Na3CrN3 (#36) by r2SCAN => energy above the hull (EAH) 0.0 meV/atom, cohesive energy of the solid 3.47 eV/atom, ρ 2.82 g/cm³
Eu2H2IBr (#99) by r2SCAN+rVV10 => saturation magnetisation μ_0M_s 1.22 T
In3Ga2Bi2 (#12) by r2SCAN+rVV10 => 5s-projected electron count per In site in the occupied bands 1.4, barycentre of the filled part of the In 5s band referenced to the Fermi energy -4.71 eV, 5p-projected electron count per In site in the occupied bands 1.5, 4s-projected electron count per Ga site in the occupied bands 1.2, barycentre of the filled part of the Ga 4s band referenced to the Fermi energy -6.14 eV, 4p-projected electron count per Ga site in the occupied bands 2.0
Cs2Sr2NpS6 (C2/m) by r2SCAN+rVV10 => me* (DOS) 4.3 mₑ, Nc at 300 K 2.2e+20 cm⁻³, spacing of the two lowest conduction bands in the spin channel of the CBM 0.03 eV, hole mass 2.5 mₑ, effective hole mass for density of states calculations 2.6 mₑ, valence-band effective DOS at 300 K 1.1e+20 cm⁻³
Ba4AgGa (#123) by r2SCAN+rVV10 => second-order elastic constant C11 33.7 GPa, second-order elastic constant C12 12.6 GPa, second-order elastic constant C13 8.5 GPa, second-order elastic constant C33 25.6 GPa, second-order elastic constant C44 7.8 GPa, second-order elastic constant C66 12.8 GPa
Sc2Ir2Ga3 (#12) by r2SCAN => 450 nm reflectance 45 %, 550 nm reflectance 44 %, 633 nm reflectance 49 %, 650 nm reflectance 50 %
PbSn3Se4 (#65) by r2SCAN+rVV10 => first-neighbor distance r(Sn–Se) 2.98 Å, first-neighbor distance r(Pb–Se) 3.05 Å
Zr3V2Ga3 (P63/mcm) by r2SCAN => 4p-projected electron count per Ga site in the occupied bands 2.5, barycentre of the filled part of the Ga 4p band referenced to the Fermi energy -2.09 eV
Ag8SiSe6 (#31) by r2SCAN => mean net atomic charge of Ag from Bader analysis 0.31 e, mean net atomic charge of Si from Bader analysis 2.21 e, mean net atomic charge of Se from Bader analysis -0.78 e
Zr4NS (I41md) by HSE06 => calculated VBM–CBM gap 0.00 eV
FeRh3Pt12 (#123) by r2SCAN => partial DOS of Fe 3d states at EF per eV and Fe atom 0.58, partial DOS of Rh 4d states at EF per eV and Rh atom 1.77, partial DOS of Pt 5d states at EF per eV and Pt atom 0.99
La2PdAu3Sn4 (#115) by r2SCAN => partial DOS of La 5d states at EF per eV and La atom 0.70, partial DOS of La 4f states at EF per eV and La atom 0.12, partial DOS of Pd 4d states at EF per eV and Pd atom 0.26, partial DOS of Au 5d states at EF per eV and Au atom 0.10, partial DOS of Sn 5s states at EF per eV and Sn atom 0.062, partial DOS of Sn 5p states at EF per eV and Sn atom 0.37
γ-lithium boron nitride by r2SCAN => energy above the hull (EAH) 0.0 meV/atom, cohesive energy of the solid 4.37 eV/atom, ρ 1.79 g/cm³ [measured: Li3BN2 (α, tetragonal, P42212): density = 1.747 g/cm³ (calculated from X-ray cell)]
double perovskite Y2CoRuO6 by r2SCAN+U => net magnetic moment μ 0.00 μ_B/atom
Ba5In4Sb6 (Pmmn) by r2SCAN+rVV10 => calculated minimum direct band gap 0.60 eV, calculated band gap in the presence of spin-orbit coupling 0.50 eV
V3B2 (#127) by r2SCAN => electronic density of states at the Fermi level N(EF) 0.31 per eV per atom
CaCuGa5 (#123) by r2SCAN => Vzz(Ca) 0.25 ×10²¹ V/m², quadrupole asymmetry parameter for calcium 0.00, magnitude of CQ(Ca) 0.244 MHz, highest zero-field quadrupole resonance frequency of the Ca nuclei 0.052 MHz, Vzz(Cu) -0.32 ×10²¹ V/m², quadrupole asymmetry parameter for copper 0.00
CaMg14MnO16 (#47) by r2SCAN+U => energy separation to the next valence band of the same spin 0.55 eV
Ba2Pu2O7 (#74) by r2SCAN+U => first-neighbor distance r(Pu–O) 2.03 Å, first-neighbor distance r(Ba–O) 2.56 Å
Ti6Pt5Cu (#12) by r2SCAN => partial DOS of Ti 3d states at EF per eV and Ti atom 0.91, partial DOS of Pt 5d states at EF per eV and Pt atom 0.24, partial DOS of Cu 3d states at EF per eV and Cu atom 0.21
BaPd2InGe (#129) by r2SCAN (remark: metallic, and in good metals electrons carry most of the heat) => B/G ratio 4.00, longitudinal elastic wave velocity (vl) 3.59 km s⁻¹, transverse acoustic velocity 1.56 km s⁻¹, Debye-averaged speed of sound 1.76 km s⁻¹, θ_Debye 185 K, glass limit of κ_lat 0.47 W m-1 K-1
Ti3Zn3N (#227) by r2SCAN => net magnetic moment μ 0.00 μ_B/atom
YCu2Sb2O4Se2 (#139) by r2SCAN+rVV10 => 4d-projected electron count per Y site in the occupied bands 1.1, barycentre of the filled part of the Y 4d band referenced to the Fermi energy -5.23 eV, 3d-projected electron count per Cu site in the occupied bands 9.7, barycentre of the filled part of the Cu 3d band referenced to the Fermi energy -2.57 eV, 5s-projected electron count per Sb site in the occupied bands 1.6, barycentre of the filled part of the Sb 5s band referenced to the Fermi energy -7.84 eV
Mg3CrN4 (#31) by r2SCAN shifted to the HSE06 gap => index of refraction for a-polarized light (589 nm) 2.63, RI at 589 nm (along b) 2.60, refractive index at 589 nm for light polarized along c 2.61
Y2Ni4AuGe3 (#115) by r2SCAN => compression modulus 134 GPa
TmPtSi (#62) by r2SCAN => small-sphere absorption in water over the 400–700 nm range 17 μm²/μm³, small-sphere absorption in water over the 700–1350 nm range 7.9 μm²/μm³
Zr3TaTe8 (#166) by r2SCAN+rVV10 => V/N 30.7 Å³/atom
LiCuGa2S4 (#82) by HSE06 => calculated minimum direct band gap 2.95 eV, calculated band gap in the presence of spin-orbit coupling 2.94 eV
Mg2NiPt (#65) by r2SCAN => L* 83, CIE 1976 a* coordinate -2, CIELAB yellow-blue coordinate b* 3, chroma C* 4
BaSrNi4Ge2 (#187) by r2SCAN => V/N 19.8 Å³/atom
BaIrIn3 (#107) by r2SCAN => ħω_p (intraband, unscreened) 4.46 eV, minimum Drude plasma frequency over polarization directions 3.84 eV, lowest bulk plasmon energy 10.99 eV, quasi-static Q_LSPR (−ε1/ε2) at 633 nm 0.65, solar absorptance of an opaque sample 39 %, fraction of daylight transmitted by a 10-nm-thick film 41 %
Hf2V4Ge3C3 (#15) by r2SCAN => Vzz(Hf) -6.59 ×10²¹ V/m², quadrupole asymmetry parameter for hafnium 0.43, magnitude of CQ(Hf) 537 MHz, highest zero-field quadrupole resonance frequency of the Hf nuclei 113 MHz